[r2SCAN+rVV10] Fe5CoSi2 in P-4m2, Pt substituting for Co, 1 in 4: mean density of states in a window of roughly ±0.4 eV centred on E_F = 0.562 states/eV per atom, spin polarisation of the electronic states near the Fermi level = -29.04 %, total magnetization of the cell = 49.12 Bohr magnetons, largest atomic spin magnetic moment = 2.777 Bohr magnetons